DFT results

zinc-blende InP (F-43m), +2% biaxial strain in the (111) plane, other dimensions held by HSE06@PBE -> computed bandgap energy 1.0 eV [measured: unstrained InP (cubic (-43m), F-43m): band gap 1.35 eV]